Simulation summary

Crystal; Symmetry; Case; Method; Result
tetragonal Pt3Al; P4/mbm; Ga dopant on a Pt site (Ga_Pt) (site 2 of 3), 1 in 24; OFR2; N(E) within ~0.4 eV of E_F 0.438 states/eV per atom
(100)-oriented Pd2AsTe surface; P2_1/c; 8.1 Å film; r2SCAN; computed energy band gap 0.00 eV